gas-phase formation of PtI₂(CO)₂ and CH₄ from Pt(CH₃)I(CO)₂ and HI by protonolysis
functional: PW6B95-D3(BJ)//ωB97X-D3(BJ)
remark: the same calculation in ωB97M-V missed its lab check on activation energies
enthalpy of activation at 298 K (singlet pathway, from separated reactants): 86.8 kJ/mol

gas-phase formation of NiHCl and SiCl(CH₃)₃ from NiCl₂ and SiH(CH₃)₃ via ligand exchange
functional: PBE0-D3(BJ)//ωB97X-D3(BJ)
remark: not checked against measurements; the saddle lies below the separated products
activation enthalpy at 298 K relative to the separated reactants on the triplet surface: 22.4 kJ/mol

gas-phase formation of YCl₂I and SiH₂ClI from YCl₃ and SiH₂I₂ via ligand exchange
functional: CCSD(T)//ωB97X-D3(BJ)
remark: not checked against measurements; its basis overbinds saddles with such heavy atoms, so the barrier is probably too low
enthalpy of activation at 298 K (singlet pathway, from separated reactants): 7.9 kJ/mol

gas-phase reaction CoCp2 + SiF(OSiH3)3 → CoCpF + Si(OSiH3)3(cyclo[CHCHCHCHCH]), second reactant: a molecular model of a fluoride; surface modeled: silica
functional: ωB97M-V//ωB97X-D3(BJ)
remark: not checked against measurements; the saddle lies below the separated products; spin-contaminated
activation enthalpy ΔH‡ at 298 K for the doublet pathway from isolated reactants: 156.4 kJ/mol

the gas-phase protolysis HfCl4 + CH3C(O)OH → Hf(CH3C(O)O)Cl3 + HCl
functional: CCSD(T)//ωB97X-D3(BJ)
remark: the same calculation in ωB97M-V missed its lab check on activation energies; its basis overbinds saddles with such heavy atoms, so the barrier is probably too low
enthalpy of activation at 298 K (singlet pathway, from separated reactants): -13.5 kJ/mol

gas-phase abstraction Mo((CH3)3CN)2Cl2 + SiCl3 → Mo((CH3)3CN)2Cl + SiCl4
functional: r2SCAN-D4//ωB97X-D3(BJ)
remark: the same calculation in ωB97M-V missed its lab check on activation energies
activation enthalpy ΔH‡ at 298 K for the doublet pathway from isolated reactants: 1.8 kJ/mol

gas-phase silylation Mo(CH2CHCH2)Cp(CO)2 + Si2Cl6 → Mo(SiCl3)Cp(CO)2 + SiCl3CH2CHCH2
functional: r2SCAN-D4//ωB97X-D3(BJ)
remark: not checked against measurements
enthalpy of activation at 298 K (singlet pathway, from separated reactants): 188.0 kJ/mol

the gas-phase protolysis VOCl3 + (CH3)2NNH2 → VO(CH3N(CH3)NH)Cl2 + HCl
functional: PBE0-D3(BJ)//ωB97X-D3(BJ)
remark: the same calculation in ωB97M-V missed its lab check on activation energies
enthalpy of activation at 298 K (singlet pathway, from separated reactants): -20.0 kJ/mol

gas-phase formation of Pt(CH₃)I(CO)₂ and CH₄ from Pt(CH₃)₂(CO)₂ and HI by protonolysis
functional: PBE0-D3(BJ)//ωB97X-D3(BJ)
remark: the same calculation in ωB97M-V missed its lab check on activation energies
enthalpy of activation at 298 K (singlet pathway, from separated reactants): 45.2 kJ/mol

gas-phase formation of Al(C₂H₅)₂(PH₂) and C₂H₆ from Al(C₂H₅)₃ and PH₃ by protonolysis
functional: PW6B95-D3(BJ)//ωB97X-D3(BJ)
remark: the same calculation in ωB97M-V missed its lab check on activation energies
enthalpy of activation at 298 K (singlet pathway, from separated reactants): 64.9 kJ/mol

gas-phase formation of Sn(CH₃)₃Cl and CH₄ from Sn(CH₃)₄ and HCl by protonolysis
functional: PBE0-D3(BJ)//ωB97X-D3(BJ)
remark: the same calculation in ωB97M-V missed its lab check on activation energies
enthalpy of activation at 298 K (singlet pathway, from separated reactants): 70.6 kJ/mol

gas-phase silylation Ni(tmeda)Cl2 + SiH4 → Ni(tmeda)(SiH3)Cl + HCl, tmeda: tetramethylethylenediamine
functional: PW6B95-D3(BJ)//ωB97X-D3(BJ)
remark: not checked against measurements
enthalpy of activation at 298 K (singlet pathway, from separated reactants): 138.8 kJ/mol

gas-phase silylation NbH3Cp2 + SiH4 → NbH2(SiH3)Cp2 + H2
functional: ωB97M-V//ωB97X-D3(BJ)
remark: not checked against measurements; a lower saddle may exist
enthalpy of activation at 298 K (singlet pathway, from separated reactants): 212.0 kJ/mol

gas-phase formation of RuOClF₃ and SiCl₃F from RuOF₄ and SiCl₄ via ligand exchange
functional: r2SCAN-D4//ωB97X-D3(BJ)
remark: not checked against measurements
enthalpy of activation at 298 K (singlet pathway, from separated reactants): 47.7 kJ/mol

vapor-phase conversion of Co(CH₂CHCH₂)(CO)₃ to Co(N(CH₃)₂)(CO)₃ by protonolysis with HN(CH₃)₂ (byproduct CH₃CHCH₂)
functional: PBE0-D3(BJ)//ωB97X-D3(BJ)
remark: the same calculation in ωB97M-V missed its lab check on activation energies
activation enthalpy at 298 K relative to the separated reactants on the triplet surface: 119.4 kJ/mol

gas-phase ligand exchange Ni(acac)2 + SiH(CH3)3 → NiH(acac) + Si(CH3)3(OC(CH3)(CHC(CH3)(O))), acac: acetylacetonate
functional: PW6B95-D3(BJ)//ωB97X-D3(BJ)
remark: not checked against measurements; the saddle lies below the separated products; a ground state's spin is unsure
activation enthalpy at 298 K relative to the separated reactants on the triplet surface: 70.9 kJ/mol